First-principles data

Q: What does r2SCAN give for an O atom (bonded to 3 In and 1 Ga; 2.30 Å from the defect) at interstitial H (charge -1; as H on metal; nearest metals Ga at 1.6 Å, In at 2.7 Å, Ga at 2.7 Å, Ga at 2.9 Å and Zn at 2.9 Å) in a-InGaZnO₄ (low density, 5.24 g/cc) (remark: not checked against measurements; a learned potential made the glass; usually not the lowest form at this charge; without the cell's charged background, about 0.2 eV higher per unit of positive charge; with the core hole its sign may differ)?
A: The initial-state ΔBE(O 1s) vs. the O mean in the defect-free film is 0.19 eV and the O 1s BE shift (initial state only, same atom, defective minus pristine) is -0.11 eV.